First-principles data

LAK on r2SCAN geometries gives a Ga atom (bonded to 4 O; 2.96 Å from the defect) at interstitial H (charge -1; as a hydroxyl; nearest metals Ga at 2.5 Å, Ga at 2.6 Å, Zn at 2.6 Å, Ga at 2.8 Å and Zn at 2.9 Å) in a-InGaZnO₄ (cooling rate 270 K/ps) (remark: such values missed their lab check; a learned potential made the glass; it may ionize in a larger cell; metals trap two of the electrons, and in HSE06 such forms are almost never as stable as charge +1) a quadrupole interaction constant C_Q of the ⁷¹Ga nucleus of 16.6 MHz.